DFT results

compound  symmetry  system  method  remark  result
trigonal ordered W<sub>0.5</sub>Mo<sub>0.5</sub>AlN<sub>2</sub>  P3m1, trigonal  P atom occupying a N lattice site (P<sub>N</sub>) (next to 4 Al), substituted fraction x = 1/16  GGA-PBEsol  -  substitution energy E<sub>sub</sub> 4.9 eV
orthorhombic Cd<sub>2</sub>Zn<sub>4</sub>S<sub>3</sub>Se<sub>3</sub>  Pmm2, orthorhombic  neutral Se vacancy (V<sub>Se</sub>) (site 2 of 3), 24-atom cell, chemical potentials of the pure elements  GGA-PBEsol  -  defect formation enthalpy ΔH<sub>f</sub> 3.4 eV
trigonal HfTiInN  P-3m1, trigonal  (10-10) facet, 8.2 Å slab  r²SCAN  -  mean distance to the closest neighbouring atom 2.332 Å; slab thickness between the outermost nuclei 7.634 Å; minimum atomic pair distance r<sub>min</sub> 2.008 Å
Sc<sub>3</sub>Pt<sub>2</sub>Ga<sub>3</sub>  -  (10-10)-oriented film, about 12 Å thick, orientation given in the ordered crystal's axes, with nickel in place of the outermost platinum  HSE  -  theoretical E<sub>g</sub> 0.0 eV
tetragonal Y<sub>3</sub>Ge<sub>2</sub>  P4/mbm, tetragonal  (100) facet, 3.8 Å slab  r2SCAN+D3(BJ)  -  work function φ 3.1 eV
orthorhombic NiPt<sub>2</sub>AgCu<sub>4</sub>  Pmm2, orthorhombic  -  HSE  -  average DOS within approximately ±0.4 eV of the Fermi level 0.399 states/eV per atom; enthalpy of mixing ΔH<sub>mix</sub> from the Pmm2 end members Ni<sub>3</sub>AgCu<sub>4</sub> and Pt<sub>3</sub>AgCu<sub>4</sub> 34.00 meV/atom
orthorhombic Cd<sub>2</sub>ZnS<sub>2</sub>Te  Imm2, orthorhombic  (010) facet, 8.4 Å slab  r2SCAN+D4+SOC  doubtful: it includes the strain energy of another functional's geometry  surface energy σ 0.5 J/m2
tetragonal CuAl<sub>2</sub>Se<sub>4</sub>  I-42m, tetragonal  (101) facet, 9.5 Å slab  LDA  -  work function φ 5.8 eV
MgHfTiO5  Cmc21  -  LDA  doubtful: it includes the strain energy of another functional's geometry  E<sub>form</sub> -3.5 eV atom⁻¹
monoclinic ordered In<sub>0.4</sub>Al<sub>0.6</sub>P  Cm, monoclinic  neutral Al vacancy (V<sub>Al</sub>) (site 1 of 3), 30-atom cell, chemical potentials of the pure elements  r²SCAN  -  defect formation enthalpy ΔH<sub>f</sub> 4.4 eV
Bi6MoO12  R-3  -  optB86b-vdW  doubtful: it includes the strain energy of another functional's geometry  E<sub>form</sub> -1.6 eV atom⁻¹
monoclinic ordered CaRhFeAs<sub>1.5</sub>P<sub>0.5</sub>  C2, monoclinic  -  GGA-PBEsol  -  mean nearest-neighbour (NN) distance of phosphorus for a coordination number of 5 2.342 Å; mean nearest-neighbour (NN) distance of arsenic for a coordination number of 5 2.438 Å
tetragonal Rb<sub>2</sub>SiH<sub>5</sub>F  I4mm, tetragonal  (100) facet, 8.6 Å slab  HSE  -  slab thickness between the outermost nuclei 7.910 Å; minimum atomic pair distance r<sub>min</sub> 1.568 Å
trigonal CoNi<sub>2</sub>Ga<sub>6</sub>  P-3m1, trigonal  -  r²SCAN  -  unit cell dimension a 3.998 Å; cell length c 9.614 Å; crystal density 7.419 g/cc; mean distance to the closest neighbouring atom 2.423 Å; minimum atomic pair distance r<sub>min</sub> 2.410 Å
rhombohedral MgCu<sub>2</sub>Se<sub>2</sub>  R-3m, rhombohedral  (11-20) facet, 11.7 Å slab  HSEsol  doubtful: it includes the strain energy of another functional's geometry  surface energy σ 0.5 J/m2
rhombohedral ordered Zr<sub>0.5</sub>Ti<sub>0.5</sub>As  R3m, rhombohedral  neutral As antisite on the Zr site (As<sub>Zr</sub>), 28-atom simulation cell  GGA-PBEsol  -  average DOS within approximately ±0.4 eV of the Fermi level 0.364 states/eV per atom